When the cesium rubidium hydride CsRbH2 (space group P4/mmm) is calculated with r2SCAN+rVV10, the electron density of states mass is 0.80 m_e, the effective density of conduction states at 300 K is 1.8e+19 per cm³, the distance to the next conduction band is 0.65 eV, the hole mass is 0.81 m_e, the hole density of states mass is 1.3 m_e and the effective density of valence states at 300 K is 3.6e+19 per cm³.